Calculated properties

InAlS3 in C2/m, sheet, 1 layer / r²SCAN+D3(BJ)-ATM / ionization potential (IP) 7.21 eV
TiMo3 in P21/m, (010) surface, 6.6 Å film / DFT-r2SCAN / WF 4.64 eV
(001) monoclinic CaBi2O4 surface in C2/m, film 12.2 angstroms in thickness / DFT-HSE06 / calculated direct gap Eg,dir 3.392 eV
rhombohedral Ba2Pd3In in R-3m, neutral Pd_In center, supercell size: 24 atoms, reference: pure elements / r²SCAN+SOC / defect formation enthalpy ΔHf -0.42 eV